Calculated properties

formula  space group  system  functional  result
rhombohedral VTe2H  R3m, rhombohedral  ultrathin sheet, 1 layer  r2SCAN  theoretical smallest direct gap 1.405 eV
tetragonal TlCuS  P4/nmm, tetragonal  ultrathin sheet, 1 layer  rVV10  ionization energy 3.41 eV
InGaSeTe  P3m1  neutral Se vacancy (site 1 of 3), 36-atom cell, from the pure elements  rVV10  formation energy 2.22 eV
LaAuAs  -  (11-20) film, about 9 Å thick (on the ordered crystal's own axes), with Ag for the outermost Au  PBEsol  mean distance to the nearest neighbour 2.732 Å; height between the outermost atoms 7.184 Å; distance from a replaced site to the nearest atom of the rest of the film 2.632 Å